PBEsol predicts that a (110)-oriented MgHg2 surface (I4/mmm, No. 139) has a surface energy of 0.40 J/m^2.

r2SCAN predicts that MgBeSn2As4 (I-4, No. 82) has a ρ of 4.77 g/cm³, a signed distance to the hull of all other phases (positive above) of 23 meV per atom and an E_coh of 3.25 eV per atom.